HSE06@PBE gives beta-Ge₃N₄ (+1.6% uniaxial strain along [0001]) a calculated band gap of 3.13 eV.
DFT (PBEsol) gives Ti₂TaCu₃ [#156] (at 5 GPa) a volume of 14.0 Å³ per atom.
SevenNet-l3i5 (machine-learned potential) gives HfTaTi₂O₈ [#65] (remark: without LO-TO splitting) a highest zone-center phonon of 690 cm⁻¹.
DFT (PBE) gives MoNBr [#65] (at 6 GPa) a volume of 15.8 Å³ per atom.
DFT (PBEsol) gives NbVWSe₈ [#8] a formation energy of -0.17 eV per atom.
GLLB-SC gives Ca2ZnN2 [I4/mmm] (+2.4% biaxial strain in the (001) plane, other dimensions held) an electron effective mass of 0.44 electron masses.
GFN1-xTB (tight binding) gives ZrTi3O8 [Cm] (-2% biaxial strain in the (100) plane) (remark: doubtful) an electron effective mass of 2.78 electron masses.
DFT (PBE) predicts that Y₂GeSiO₇ [#8] (-0.75% biaxial strain in the (010) plane) (remark: doubtful) has a hole mass (harmonic mean over directions) of 3.140 m_e.